DFT results

We ran r2SCAN on Ag₂ZnSiSe₄ (Pc, monoclinic) and found that its bulk modulus is 56 GPa.
When MgBe₂P₂ (P3̄m1, trigonal) is calculated with r2SCAN, the bulk modulus is 94 GPa.
We ran r2SCAN on Fe4Zn (R-3m) and found that its bulk modulus is 157 GPa.
When Mn₆CoRu (Cmmm, orthorhombic) is calculated with r2SCAN, the bulk modulus is 118 GPa.
When ordered Ta₁.₅Nb₁.₅Sn (R32, rhombohedral) is calculated with r2SCAN, the bulk modulus is 181 GPa.
We ran r2SCAN on Y4IrCd (F-43m) and found that its bulk modulus is 65 GPa.
When LaZn₂ (Imma, orthorhombic) is calculated with r2SCAN, the bulk modulus is 50 GPa.
When ordered Cd₀.₂₅Zn₀.₇₅Se (I4̄2m, tetragonal) is calculated with r²SCAN+rVV10, the bulk modulus is 64 GPa.
We ran r²SCAN+U on RbNa₂CrO₄ (I4̄2m, tetragonal) and found that its bulk modulus is 48 GPa.
When BiInSe3 (R3m) is calculated with r²SCAN+rVV10, the bulk modulus is 35 GPa.
We ran r2SCAN on PtCuGa₄ (P4/mmm, tetragonal) and found that its bulk modulus is 108 GPa.
When LaCO (C2/m, monoclinic) is calculated with r2SCAN, the bulk modulus is 93 GPa.
When Au₂GeP₂ (C2/m, monoclinic) is calculated with r2SCAN, the bulk modulus is 93 GPa.
When AgZnGaTe₃ (I4̄2d, tetragonal) is calculated with r2SCAN, the bulk modulus is 47 GPa.
When La₅SbTe₃I (I4mm, tetragonal) is calculated with r²SCAN+rVV10, the bulk modulus is 58 GPa.
We ran r2SCAN on La₅Sn₄ (Cmce, orthorhombic) and found that its bulk modulus is 52 GPa.